{"compound": "gas-phase ligand exchange Rh(acac)(cod) + BH3 → RhH(cod) + BH2OC(CH3)(CHC(CH3)(O))", "system": "acac: acetylacetonate, cod: 1,5-cyclooctadiene", "method": "ωB97M-V//ωB97X-D3(BJ)", "κ_Eck at 100 °C for the highest-lying TS": 1, "κ_Eck at 200 °C for the highest-lying TS": 1, "κ_Eck at 300 °C for the highest-lying TS": 1, "κ_Eck at 400 °C for the highest-lying TS": 1}